Calculations on a (0001)-oriented α-Ga<sub>2</sub>O<sub>3</sub> surface (space group R-3c) (4.5 Å slab) with BLYP yield an electron affinity of 3.59 eV. As measured, Ga2O3 (C2/m) has an electron affinity of 4 eV (approximate).
Calculations on Cd4Hg4SSeTe6 (space group Pmm2) with DFT-r2SCAN (remark: doubtful: the gap is so narrow that the bands may be crossed or inverted) yield a computed band gap of 0.13 eV.
With DFT (LDA), we obtain for neutral S on the Sb site (next to 2 S and 4 Te) in ordered Sb<sub>2</sub>S<sub>1.5</sub>Te<sub>1.5</sub> (space group P1) (40-atom simulation cell) a computed widest gap near the Fermi level of 0.347 eV and a computed gap between filled and empty levels of 0.000 eV.
With optB88-vdW, we obtain for P at the S position (site 6 of 9) in monoclinic TaS<sub>3</sub> (space group P2<sub>1</sub>/m) (1 of 36 replaced) a density of states within about 0.4 eV of the Fermi level of 0.124 states/eV per atom.
With DFT-PBEsol, we obtain for GaInCdO<sub>4</sub> (space group R3m) a hole mass (harmonic mean over directions) of 1.335 m_e.
Calculations on a (001)-oriented Al<sub>9</sub>Rh<sub>2</sub> surface (space group P2<sub>1</sub>/c) (13.0 Å slab) with DFT-PBEsol yield a work function of 4.43 eV.
Calculations on a (11-20)-oriented GaIn<sub>4</sub>P<sub>3</sub>Sb<sub>2</sub> surface (space group R3m) (6.4 Å slab) with TPSS yield an electron affinity of 4.52 eV.
With DFT (LDA), we obtain for a neutral Se vacancy in ordered ZnSe<sub>0.5</sub>S<sub>0.5</sub> (space group P-4m2) (vs. pure elements, 32 atoms/cell) a defect formation energy of 3.61 eV.
Calculations on the (10-10) surface of wurtzite ZnS (space group P63mc) (6.6 Å film) with HSE06@PBE yield a computed band gap of 3.58 eV. When bulk ZnS (2H, P63mc) is measured, the band gap is 3.91 eV (2 K, gap at Gamma).
Calculations on a (001)-oriented beta-SbO<sub>2</sub> surface (9.2 Å slab) with PBE+rVV10L (remark: doubtful: it includes the strain energy of another functional's geometry) yield a surface energy of 1.32 J/m².
With SevenNet-0 (machine-learned potential), we obtain for Mg4ZnO5 (space group Immm) a volume of 9.7 Å³ per atom.
Calculations on NbTaLiNaO<sub>6</sub> (space group R3) with DFT-PBEsol yield a mean electron mass of 1.15 electron masses.
With DFT-r2SCAN, we obtain for Zr at the La position in LaB<sub>6</sub> (space group Pm-3m) (1 of 4 replaced) a substitution energy of 3.35 eV.
With RPBE, we obtain for CSi<sub>3</sub> (space group P2<sub>1</sub>/m) a density of states within about 0.4 eV of the Fermi level of 0.190 states/eV per atom.
Calculations on Pb<sub>2</sub>CaSrO<sub>6</sub> (space group I-42m) with DFT-PBEsol yield a density of 7.374 g/cm³, a mean distance to the nearest neighbour of 2.229 Å, a lattice constant a of 5.794 Å, a lattice constant c of 8.561 Å and a mean distance from Pb to its 6 nearest neighbours of 2.154 Å.
Calculations on S substituting for Br in CdI2-type MgBr2 (space group P-3m1) (under -0.5% of biaxial strain in the (0001) plane, 1 in 18) with BLYP+D3(BJ) yield a net spin moment of the cell of 1 μB and a largest spin moment on one atom of 0.729 μB.